Relaxed structures from a DFT study of these cases:
- an N vacancy with added 2 H near the interface of SiO2 on the polar faces of GaN
- an N vacancy near the interface of SiO2 on the polar faces of GaN

They can include metastable forms and reference structures, such as a clean host or a free molecule. Learned potentials proposed many of the starting structures, and made any amorphous part.

A periodic cell (Ga79H8N74O73Si33, charge +1), relaxed in r2SCAN:
267
Lattice="11.4786 0 0 -0.4415 11.4701 0 0.483 -0.349 25.1699" pbc="T T T"
N 2.292 8.862 0.436
N 8.453 7.217 0.508
N 4.592 11.126 0.589
N 9.378 4.195 0.696
N 6.244 4.897 0.741
N 3.218 5.749 0.709
N 0.113 6.493 0.712
N 5.406 8.03 0.677
N 1.01 3.483 0.844
N 10.706 9.575 0.825
N 7.72 10.367 0.833
N 1.882 0.471 0.855
N 10.315 1.2 0.901
N 7.195 1.937 0.883
N 4.105 2.74 0.962
Ga 10.25 7.748 1.243
Ga 4.068 9.365 1.205
Ga 3.718 0.896 1.331
Ga 11.121 4.751 1.349
Ga 8.011 5.445 1.256
Ga 1.875 7.076 1.255
Ga 7.193 8.564 1.314
Ga 1.023 10.102 1.321
Ga 6.754 0.125 1.366
Ga 8.974 2.441 1.42
Ga 2.761 4.015 1.432
Ga 4.992 6.221 1.357
Ga 0.562 1.721 1.495
Ga 5.879 3.197 1.509
Ga 9.452 10.902 1.482
N 1.899 7.064 3.241
N 10.252 7.792 3.24
N 4.092 9.333 3.213
N 6.755 0.134 3.333
N 3.685 0.904 3.321
N 11.153 4.741 3.311
N 8.061 5.507 3.254
N 4.983 6.275 3.302
N 7.191 8.552 3.273
N 1.025 10.084 3.286
N 0.588 1.698 3.419
N 8.954 2.447 3.376
N 5.872 3.2 3.425
N 2.77 3.999 3.37
N 9.421 10.86 3.41
Ga 1.919 0.395 3.949
Ga 9.386 4.247 3.937
Ga 3.214 5.796 3.942
Ga 0.125 6.54 3.887
Ga 8.509 7.276 3.918
Ga 5.414 8.066 3.906
Ga 2.354 8.827 3.926
Ga 10.745 9.557 3.937
Ga 4.549 11.093 3.947
Ga 10.294 1.185 4.008
Ga 7.195 1.911 3.993
Ga 4.087 2.692 3.982
Ga 1.003 3.495 3.993
Ga 6.307 5.009 3.95
Ga 7.639 10.332 3.954
N 1.911 0.401 5.908
N 7.189 1.924 5.938
N 4.089 2.706 5.937
N 1.007 3.49 5.934
N 9.398 4.242 5.892
N 6.29 5.009 5.902
N 3.23 5.797 5.898
N 0.137 6.546 5.868
N 8.512 7.283 5.899
N 5.436 8.065 5.889
N 2.367 8.834 5.898
N 10.758 9.576 5.9
N 7.647 10.338 5.918
N 4.561 11.099 5.922
N 10.302 1.177 5.958
Ga 3.67 0.906 6.536
Ga 0.608 1.689 6.544
Ga 8.956 2.455 6.522
Ga 5.868 3.219 6.532
Ga 2.775 4.019 6.528
Ga 11.159 4.77 6.524
Ga 8.053 5.482 6.503
Ga 1.9 7.056 6.53
Ga 10.288 7.807 6.508
Ga 7.192 8.568 6.537
Ga 1.039 10.098 6.549
Ga 9.423 10.841 6.533
Ga 6.77 0.139 6.566
Ga 4.99 6.293 6.558
Ga 4.127 9.323 6.574
N 6.796 0.14 8.534
N 3.679 0.916 8.494
N 0.634 1.697 8.514
N 8.948 2.45 8.462
N 5.867 3.221 8.491
N 2.766 4.049 8.468
N 11.154 4.782 8.484
N 8.03 5.439 8.459
N 5.006 6.301 8.541
N 1.899 7.069 8.482
N 10.258 7.83 8.489
N 7.223 8.568 8.535
N 1.059 10.11 8.521
N 9.445 10.848 8.487
N 4.164 9.319 8.562
Ga 10.299 1.193 9.02
Ga 4.069 2.744 9.044
Ga 8.504 7.218 8.956
Ga 7.191 1.95 9.133
Ga 1.02 3.52 9.103
Ga 9.404 4.209 9.089
Ga 0.129 6.584 9.113
Ga 4.574 11.143 9.128
Ga 1.948 0.41 9.181
Ga 6.256 4.98 9.183
Ga 3.221 5.812 9.18
Ga 5.502 8.043 9.241
Ga 2.367 8.821 9.159
Ga 10.778 9.604 9.166
Ga 7.707 10.352 9.19
H 8.267 6.756 10.64
N 10.312 1.26 10.925
N 4.015 2.799 10.928
N 0.039 6.681 11.02
N 7.166 1.978 11.097
N 0.971 3.544 11.084
N 9.396 4.201 11.052
N 3.214 5.852 11.107
N 2.434 8.842 11.111
N 10.878 9.667 11.119
N 4.572 11.176 11.11
N 7.795 10.425 11.151
N 1.986 0.47 11.274
N 6.203 4.967 11.258
N 5.629 8.077 11.285
Ga 0.565 1.724 11.492
Ga 4.212 9.355 11.51
Ga 11.146 4.879 11.604
Ga 8.016 5.346 11.591
Ga 6.818 0.184 11.736
Ga 3.79 1.085 11.738
Ga 8.966 2.407 11.709
Ga 5.73 3.117 11.719
Ga 9.6 10.982 11.703
Ga 2.754 4.066 11.765
Ga 1.842 7.078 11.832
Ga 10.168 7.967 11.789
Ga 1.14 10.103 11.896
Ga 4.913 6.328 11.972
Ga 7.458 8.743 12.097
O 4.87 2.076 13.203
O 10.772 0.089 13.312
H 2.71 3.968 13.283
H 1.701 6.954 13.34
O 11.039 5.324 13.358
O 6.577 -0.123 13.474
O 8.971 2.016 13.478
O 8.372 5.447 13.471
O 1.409 9.72 13.642
O 4.838 6.312 13.812
O 7.252 8.985 13.875
H 7.63 5.674 14.079
Si 9.761 0.875 14.33
Si 9.86 5.397 14.381
Si 6.94 10.44 14.533
Si 4.896 2.459 14.809
O 3.245 8.123 14.847
O 6.085 3.602 14.892
Si 2.343 9.477 14.92
O 8.31 11.228 14.949
O 3.417 10.707 14.963
Si 3.935 6.681 15.119
O 3.438 3 15.252
O 9.83 4.118 15.318
O 2.76 5.551 15.337
O 9.733 6.743 15.267
O 10.62 1.606 15.502
O 5.287 1.246 15.784
O 0.871 3.592 15.762
O 5.939 10.301 15.804
Si 2.421 4.075 15.927
O 7.447 5.725 15.897
Si 4.568 11.131 16.029
Si 10.836 3.098 16.09
Si 6.787 4.217 16.227
O 1.498 9.445 16.284
Si 8.591 6.843 16.424
O 4.801 6.774 16.529
O 8.225 8.406 16.648
O 7.838 3.176 16.844
O 10.481 9.828 16.868
O 5.612 4.435 17.305
O 2.664 4.091 17.501
Si 0.48 9.548 17.511
Si 9.01 9.569 17.501
O 4.029 10.835 17.516
O 10.321 3.14 17.642
O 8.079 10.874 17.716
O 9.13 6.303 17.842
Si 5.261 5.927 17.858
Si 8.771 3.076 18.182
O 0.498 8.141 18.334
O 0.916 10.77 18.503
O 6.631 6.395 18.641
Si 2.746 4.839 18.915
O 4.062 5.802 18.924
Si 4.79 -0.212 19.048
Si 7.946 0.185 19.035
O 8.482 1.705 18.956
O 9.352 9.088 19.015
O 6.357 0.135 19.113
Si 8.14 5.897 19.076
O 8.326 4.286 19.18
O 1.447 5.766 19.152
O 3.989 1.163 19.345
Si 0.979 7.246 19.601
Si 1.149 -0.176 20.037
O 2.868 3.636 19.962
O 3.945 10.013 20.019
O 1.615 1.356 20.292
Si 3.082 2.084 20.327
O 2.253 7.971 20.275
O 8.6 6.596 20.444
Si 9.41 10.025 20.351
O 8.071 10.923 20.371
O 10.628 11.086 20.393
O 11.233 7.032 20.657
Si 2.805 9.331 20.956
O 1.579 10.385 21.047
Si 9.782 7.307 21.302
O 9.543 8.899 21.484
O 3.886 2.2 21.722
O 5.349 0.055 22.303
O 3.219 8.936 22.481
Si 4.816 1.476 22.809
O 9.652 6.714 22.827
O 5.733 8.962 23.382
O 4.921 4.481 23.493
O 11.068 4.576 23.535
O 1.099 7.65 23.513
O 6.031 2.24 23.575
O 9.773 2.223 23.617
O 8.36 4.407 23.628
O 2.325 5.049 23.55
O 1.129 1.202 23.729
O 6.97 6.565 23.65
Ga 5.6 10.703 23.746
O 7.788 -0.246 23.791
O 4.272 6.919 23.795
O 8.33 8.636 23.813
Si 2.265 8.704 23.789
O 9.916 10.656 23.815
Ga 0.756 5.895 23.917
Si 8.525 7.05 23.937
O 1.609 10.2 23.882
O 3.714 0.994 23.97
Si 9.79 3.764 24.038
Ga 6.6 4.007 23.956
Ga 10.863 0.896 24.092
Si 3.775 5.389 24.078
Si 5.732 7.566 24.073
Si 8.448 10.172 24.228
Si 2.305 0.275 24.264
H 7.65 1.556 25.026
H 1.505 3.078 24.99
H 11.14 9.348 24.978
H 4.669 2.42 25.116

A periodic cell (Ga79H8N74O73Si33, charge -1), relaxed in r2SCAN:
267
Lattice="11.4786 0 0 -0.4415 11.4701 0 0.483 -0.349 25.1699" pbc="T T T"
N 2.296 8.88 0.423
N 8.456 7.237 0.493
N 4.591 11.144 0.588
N 9.373 4.213 0.683
N 6.245 4.913 0.731
N 3.219 5.763 0.703
N 0.112 6.51 0.703
N 5.407 8.042 0.674
N 1.885 0.497 0.84
N 1.008 3.502 0.834
N 10.706 9.6 0.81
N 7.716 10.384 0.817
N 10.31 1.224 0.889
N 7.192 1.957 0.881
N 4.107 2.758 0.954
Ga 10.251 7.77 1.24
Ga 4.07 9.38 1.21
Ga 3.719 0.917 1.342
Ga 11.116 4.768 1.348
Ga 8.01 5.466 1.257
Ga 1.877 7.092 1.252
Ga 7.194 8.58 1.315
Ga 1.026 10.125 1.311
Ga 6.755 0.145 1.374
Ga 8.97 2.465 1.428
Ga 2.759 4.029 1.435
Ga 4.993 6.233 1.364
Ga 0.558 1.74 1.492
Ga 5.878 3.219 1.519
Ga 9.447 10.924 1.475
N 8.055 5.532 3.242
N 1.901 7.08 3.225
N 10.25 7.814 3.224
N 4.091 9.352 3.206
N 6.748 0.158 3.329
N 3.682 0.927 3.317
N 11.141 4.754 3.298
N 4.984 6.288 3.301
N 7.185 8.573 3.262
N 1.026 10.108 3.263
N 0.577 1.716 3.406
N 8.944 2.476 3.375
N 5.868 3.226 3.428
N 2.763 4.013 3.364
N 9.408 10.887 3.392
Ga 3.213 5.807 3.949
Ga 0.124 6.552 3.876
Ga 8.504 7.298 3.922
Ga 5.41 8.081 3.918
Ga 2.348 8.846 3.921
Ga 10.74 9.589 3.92
Ga 1.914 0.42 3.952
Ga 10.281 1.209 4.017
Ga 7.187 1.934 4.013
Ga 4.085 2.716 4.002
Ga 0.992 3.512 3.997
Ga 9.372 4.277 3.958
Ga 6.313 5.032 3.979
Ga 7.63 10.353 3.961
Ga 4.544 11.114 3.958
N 0.143 6.547 5.829
N 1.903 0.432 5.894
N 7.172 1.946 5.946
N 4.085 2.731 5.946
N 0.989 3.502 5.923
N 9.369 4.286 5.903
N 6.304 5.036 5.922
N 3.228 5.8 5.891
N 8.513 7.319 5.879
N 5.424 8.077 5.885
N 2.355 8.853 5.875
N 10.753 9.622 5.858
N 7.628 10.359 5.908
N 4.551 11.121 5.918
N 10.276 1.207 5.954
Ga 8.935 2.498 6.549
Ga 11.143 4.78 6.541
Ga 1.898 7.067 6.514
Ga 10.311 7.837 6.458
Ga 1.031 10.127 6.539
Ga 9.402 10.864 6.537
Ga 6.759 0.159 6.591
Ga 3.659 0.929 6.555
Ga 0.586 1.705 6.559
Ga 5.864 3.252 6.576
Ga 2.749 4.026 6.551
Ga 8.052 5.549 6.582
Ga 4.983 6.3 6.587
Ga 7.183 8.586 6.556
Ga 4.115 9.341 6.574
N 1.909 7.069 8.445
N 10.351 7.872 8.368
N 6.776 0.155 8.546
N 3.659 0.936 8.498
N 0.59 1.694 8.504
N 8.91 2.515 8.469
N 5.86 3.264 8.519
N 2.715 4.035 8.479
N 11.127 4.775 8.479
N 8.031 5.579 8.545
N 4.982 6.288 8.546
N 7.194 8.578 8.52
N 4.135 9.337 8.539
N 1.056 10.15 8.49
N 9.407 10.862 8.475
Ga 10.243 1.224 9.029
Ga 8.607 7.362 9.022
Ga 4.055 2.765 9.068
Ga 0.138 6.57 9.066
Ga 2.331 8.829 9.129
Ga 10.777 9.631 9.12
Ga 4.55 11.154 9.14
Ga 1.915 0.443 9.211
Ga 7.172 1.97 9.171
Ga 0.96 3.494 9.164
Ga 9.351 4.286 9.175
Ga 3.196 5.794 9.182
Ga 5.458 8.039 9.235
Ga 7.675 10.334 9.231
Ga 6.276 5.022 9.293
H 9.041 7.612 10.565
N 10.167 1.264 10.907
N 3.965 2.78 10.943
N 0.107 6.587 10.961
N 7.118 1.936 11.117
N 0.862 3.451 11.129
N 9.248 4.355 11.083
N 3.129 5.773 11.098
N 2.325 8.828 11.068
N 10.845 9.681 11.072
N 4.527 11.159 11.122
N 5.377 8.028 11.23
N 7.734 10.236 11.183
N 1.929 0.468 11.265
N 6.147 4.942 11.295
Ga 4.081 9.353 11.478
Ga 9.498 10.948 11.649
Ga 6.821 0.099 11.728
Ga 3.746 1.074 11.743
Ga 0.403 1.616 11.653
Ga 8.876 2.542 11.732
Ga 5.699 3.109 11.733
Ga 11.044 4.835 11.652
Ga 10.413 7.901 11.687
Ga 2.649 3.997 11.775
Ga 1.829 7.03 11.809
Ga 4.817 6.243 11.949
Ga 1.095 10.115 11.876
Ga 7.85 5.689 12.005
Ga 7.191 8.253 12.121
H 9.745 7.864 13.061
O 10.944 0.279 13.164
O 4.835 2.041 13.209
H 2.651 3.911 13.297
H 1.665 7.013 13.32
O 11.079 5.202 13.417
O 6.635 -0.056 13.494
O 9.008 2.019 13.476
O 8.387 5.003 13.595
O 1.466 9.766 13.621
O 4.729 6.292 13.79
O 7.163 8.941 13.808
Si 9.843 0.886 14.259
Si 9.783 5.25 14.35
Si 7.005 10.408 14.448
O 8.481 11.093 14.741
Si 4.909 2.427 14.807
O 6.071 3.576 14.891
O 3.164 8.065 14.913
Si 2.371 9.476 14.907
O 3.528 10.628 14.926
Si 3.882 6.629 15.126
O 9.708 6.659 15.21
O 3.451 2.945 15.271
O 2.718 5.491 15.361
O 10.636 1.537 15.514
O 9.925 4.106 15.468
O 5.308 1.219 15.791
O 0.924 3.442 15.845
O 6.071 10.334 15.791
Si 2.438 4.006 15.949
O 7.412 5.732 16.027
Si 4.659 11.095 15.994
Si 10.869 3.018 16.144
Si 6.809 4.213 16.194
O 1.518 9.544 16.269
Si 8.61 6.81 16.375
O 4.766 6.718 16.531
O 8.265 8.397 16.604
O 7.848 3.143 16.82
O 10.502 9.842 16.863
O 5.631 4.384 17.306
O 2.719 4.049 17.52
Si 0.502 9.573 17.492
Si 9.023 9.552 17.466
O 4.087 10.78 17.477
O 10.341 2.997 17.699
O 8.102 10.871 17.697
Si 5.287 5.878 17.842
O 9.163 6.351 17.838
Si 8.768 3.045 18.161
O 0.546 8.16 18.313
O 0.928 10.784 18.507
O 6.632 6.374 18.658
Si 2.775 4.825 18.91
O 4.098 5.769 18.939
Si 4.789 -0.234 19.005
Si 7.942 0.166 19.014
O 8.424 1.699 18.971
Si 8.162 5.896 19.034
O 9.368 9.082 18.99
O 6.354 0.091 19.119
O 8.359 4.285 19.14
O 1.471 5.762 19.124
O 3.98 1.147 19.288
Si 0.997 7.24 19.571
Si 1.15 -0.185 20.04
O 2.851 3.626 19.975
O 3.918 10.017 20.003
O 1.641 1.333 20.32
Si 3.103 2.071 20.297
O 2.268 7.945 20.276
Si 9.416 10.016 20.322
O 8.614 6.575 20.428
O 8.072 10.901 20.351
O 10.623 11.092 20.384
O 11.246 7.029 20.627
Si 2.798 9.318 20.945
O 1.551 10.344 21.047
Si 9.79 7.299 21.271
O 9.56 8.893 21.458
O 3.947 2.192 21.668
O 5.347 0.044 22.317
O 3.224 8.935 22.472
Si 4.835 1.482 22.794
O 9.659 6.726 22.81
O 5.737 8.973 23.389
O 4.914 4.475 23.496
O 11.069 4.594 23.528
O 2.325 5.072 23.543
O 1.096 7.674 23.509
O 6.051 2.247 23.555
O 9.779 2.244 23.596
O 8.358 4.418 23.612
O 6.979 6.582 23.642
O 1.126 1.217 23.717
O 7.79 -0.23 23.776
O 4.285 6.921 23.784
Si 2.269 8.723 23.783
O 8.341 8.656 23.791
Ga 5.603 10.712 23.766
O 9.917 10.677 23.801
O 3.706 1.043 23.945
Ga 0.755 5.917 23.914
Si 8.534 7.07 23.922
O 1.631 10.226 23.867
Si 9.789 3.782 24.03
Ga 6.601 4.015 23.954
Ga 10.86 0.917 24.089
Si 3.777 5.399 24.078
Si 5.738 7.576 24.074
Si 8.45 10.19 24.217
Si 2.311 0.303 24.253
H 7.646 1.577 25.024
H 1.505 3.099 24.98
H 11.137 9.371 24.963
H 4.667 2.436 25.109

A periodic cell (Ga79H8N74O73Si33, charge -1), relaxed in r2SCAN:
267
Lattice="11.4786 0 0 -0.4415 11.4701 0 0.483 -0.349 25.1699" pbc="T T T"
N 2.295 8.876 0.426
N 8.455 7.233 0.492
N 4.591 11.139 0.589
N 9.372 4.209 0.682
N 6.245 4.909 0.732
N 3.22 5.759 0.703
N 0.112 6.505 0.701
N 5.407 8.038 0.673
N 1.883 0.491 0.843
N 1.007 3.497 0.834
N 10.704 9.595 0.81
N 7.715 10.379 0.816
N 10.307 1.219 0.89
N 7.191 1.952 0.884
N 4.108 2.753 0.957
Ga 10.249 7.765 1.241
Ga 4.07 9.374 1.213
Ga 3.718 0.912 1.341
Ga 11.114 4.763 1.349
Ga 8.01 5.463 1.259
Ga 1.876 7.086 1.253
Ga 7.193 8.576 1.316
Ga 1.023 10.119 1.314
Ga 6.755 0.139 1.376
Ga 8.969 2.461 1.43
Ga 2.758 4.024 1.433
Ga 4.994 6.23 1.368
Ga 0.556 1.735 1.492
Ga 5.878 3.216 1.523
Ga 9.444 10.919 1.477
N 8.053 5.527 3.241
N 1.899 7.074 3.225
N 10.248 7.807 3.221
N 4.091 9.345 3.209
N 6.747 0.15 3.332
N 3.681 0.922 3.317
N 11.137 4.748 3.298
N 4.984 6.284 3.305
N 7.183 8.566 3.261
N 1.023 10.101 3.265
N 0.575 1.71 3.406
N 8.942 2.471 3.377
N 5.867 3.223 3.432
N 2.761 4.007 3.362
N 9.404 10.88 3.394
Ga 1.911 0.412 3.949
Ga 3.213 5.802 3.947
Ga 0.12 6.548 3.879
Ga 8.502 7.292 3.925
Ga 5.413 8.076 3.927
Ga 2.347 8.839 3.92
Ga 10.735 9.578 3.923
Ga 10.278 1.203 4.015
Ga 7.185 1.928 4.013
Ga 4.083 2.71 4
Ga 0.991 3.507 3.993
Ga 9.367 4.274 3.963
Ga 6.316 5.029 3.988
Ga 7.627 10.342 3.967
Ga 4.542 11.107 3.958
N 0.136 6.54 5.829
N 1.901 0.423 5.891
N 7.169 1.938 5.946
N 4.082 2.724 5.945
N 0.989 3.494 5.919
N 9.362 4.284 5.907
N 6.308 5.034 5.931
N 3.228 5.793 5.888
N 8.51 7.311 5.873
N 5.43 8.072 5.896
N 2.354 8.845 5.874
N 10.746 9.61 5.858
N 7.623 10.344 5.915
N 4.546 11.114 5.918
N 10.273 1.2 5.952
Ga 0.585 1.697 6.55
Ga 8.932 2.493 6.543
Ga 2.748 4.023 6.547
Ga 11.139 4.772 6.532
Ga 1.892 7.058 6.508
Ga 10.292 7.824 6.484
Ga 1.023 10.116 6.531
Ga 9.398 10.854 6.529
Ga 6.756 0.149 6.585
Ga 3.654 0.922 6.55
Ga 5.863 3.248 6.568
Ga 8.058 5.564 6.615
Ga 4.981 6.296 6.585
Ga 7.201 8.563 6.592
Ga 4.113 9.332 6.573
N 1.912 7.054 8.436
N 10.342 7.855 8.377
N 6.766 0.152 8.546
N 3.652 0.929 8.497
N 0.589 1.683 8.497
N 8.909 2.499 8.466
N 5.851 3.257 8.515
N 2.715 4.032 8.477
N 11.126 4.753 8.469
N 7.214 8.556 8.549
N 4.126 9.332 8.544
N 1.049 10.141 8.479
N 9.397 10.854 8.469
N 8.039 5.583 8.569
N 4.979 6.287 8.551
Ga 10.244 1.207 9.01
Ga 4.046 2.758 9.058
Ga 9.349 4.279 9.144
Ga 0.134 6.556 9.051
Ga 2.314 8.814 9.113
Ga 10.767 9.61 9.105
Ga 4.542 11.149 9.134
Ga 1.907 0.424 9.2
Ga 7.167 1.968 9.151
Ga 0.961 3.484 9.151
Ga 3.195 5.792 9.186
Ga 5.47 8.043 9.211
Ga 7.665 10.323 9.2
Ga 6.287 5.023 9.253
Ga 8.65 7.362 9.333
N 10.181 1.225 10.892
N 3.953 2.771 10.937
N 0.093 6.56 10.942
N 7.114 1.955 11.106
N 0.873 3.433 11.118
N 9.285 4.27 11.073
N 3.142 5.785 11.107
N 2.298 8.809 11.052
N 10.803 9.636 11.055
N 4.511 11.159 11.13
N 5.383 8.062 11.231
N 7.701 10.299 11.179
N 1.913 0.431 11.256
N 6.153 4.94 11.283
Ga 10.112 7.792 11.423
Ga 4.032 9.354 11.458
Ga 0.417 1.603 11.633
Ga 11.077 4.827 11.644
Ga 9.52 10.921 11.646
Ga 6.777 0.158 11.738
Ga 3.709 1.063 11.731
Ga 8.905 2.457 11.71
Ga 5.674 3.102 11.722
Ga 2.651 4.005 11.773
Ga 1.775 7.024 11.808
Ga 1.037 10.059 11.87
Ga 7.907 5.356 11.954
Ga 4.829 6.265 11.961
Ga 7.079 8.616 12.068
H 7.585 7.022 12.155
H 9.663 7.781 12.906
O 10.941 0.258 13.165
O 4.844 2.062 13.208
H 2.648 3.912 13.293
H 1.677 7.01 13.324
O 11.113 5.153 13.417
O 6.662 0.015 13.511
O 9.036 2.031 13.474
O 8.421 5.038 13.626
O 1.506 9.787 13.607
O 4.763 6.299 13.797
O 7.155 9.019 13.821
Si 9.87 0.9 14.265
Si 9.836 5.267 14.363
Si 7.012 10.483 14.486
Si 4.926 2.458 14.805
O 8.491 11.139 14.789
O 6.102 3.595 14.885
O 3.212 8.095 14.895
Si 2.393 9.493 14.901
O 3.536 10.66 14.939
Si 3.911 6.652 15.127
O 9.76 6.672 15.221
O 3.473 2.989 15.261
O 2.735 5.528 15.367
O 10.684 1.562 15.498
O 9.947 4.127 15.488
O 5.306 1.256 15.803
O 6.075 10.388 15.818
O 0.949 3.476 15.864
Si 2.461 4.042 15.954
O 7.452 5.743 16.029
Si 4.653 11.134 16.015
Si 10.898 3.036 16.152
Si 6.839 4.228 16.193
O 1.537 9.537 16.263
Si 8.65 6.821 16.378
O 4.794 6.739 16.533
O 8.296 8.408 16.599
O 7.869 3.148 16.819
O 10.527 9.856 16.87
O 5.657 4.403 17.3
O 2.758 4.072 17.522
Si 0.528 9.579 17.493
Si 9.049 9.561 17.47
O 4.083 10.809 17.493
O 10.36 2.992 17.703
O 8.128 10.879 17.703
Si 5.314 5.895 17.843
O 9.196 6.366 17.844
Si 8.786 3.05 18.162
O 0.567 8.169 18.319
O 0.962 10.791 18.504
O 6.661 6.389 18.655
Si 2.805 4.843 18.916
O 4.129 5.786 18.943
Si 4.807 -0.222 19.024
Si 7.964 0.171 19.02
O 8.435 1.707 18.976
Si 8.189 5.908 19.034
O 9.386 9.085 18.993
O 6.377 0.087 19.12
O 8.382 4.295 19.135
O 1.499 5.775 19.127
O 4.012 1.163 19.313
Si 1.016 7.249 19.578
Si 1.173 -0.174 20.035
O 2.877 3.642 19.979
O 3.938 10.024 20.014
O 1.657 1.349 20.309
Si 3.118 2.087 20.308
O 2.283 7.958 20.285
Si 9.44 10.02 20.325
O 8.634 6.583 20.431
O 8.096 10.907 20.357
O 10.646 11.098 20.373
O 11.265 7.03 20.631
Si 2.814 9.329 20.956
O 1.572 10.364 21.05
Si 9.81 7.303 21.278
O 9.587 8.899 21.462
O 3.943 2.204 21.69
O 5.351 0.048 22.317
O 3.232 8.944 22.483
Si 4.835 1.481 22.806
O 9.669 6.728 22.814
O 5.742 8.97 23.388
O 4.919 4.476 23.493
O 11.07 4.59 23.526
O 2.329 5.066 23.543
O 1.105 7.666 23.505
O 6.05 2.244 23.569
O 9.779 2.24 23.595
O 8.36 4.416 23.61
O 6.982 6.581 23.641
O 1.126 1.213 23.718
O 7.789 -0.232 23.775
O 4.286 6.919 23.784
Si 2.271 8.72 23.788
O 8.345 8.655 23.786
Ga 5.603 10.709 23.766
O 9.916 10.676 23.8
Ga 0.758 5.91 23.915
Si 8.537 7.069 23.922
O 1.622 10.219 23.871
O 3.707 1.03 23.952
Si 9.789 3.779 24.029
Ga 6.603 4.015 23.959
Ga 10.859 0.914 24.091
Si 3.779 5.396 24.078
Si 5.74 7.572 24.074
Si 8.45 10.187 24.216
Si 2.308 0.296 24.256
H 7.642 1.573 25.028
H 1.503 3.094 24.98
H 11.136 9.367 24.963
H 4.673 2.433 25.112
